gaseous NbF2Cl3⁺, doublet, cation of: trichlorodifluoroniobium
functional: ωB97X-D3(BJ)
maximum Cl–Nb–F valence angle: 141 deg
fluorine–niobium–fluorine angle: 98 deg

gaseous NbF3Cl2⁺, doublet, cation of: dichlorotrifluoroniobium
functional: ωB97X-D3(BJ)
maximum Cl–Nb–F valence angle: 151 deg
smallest F–Nb–F valence angle: 101 deg
θ_max(F–Nb–F): 113 deg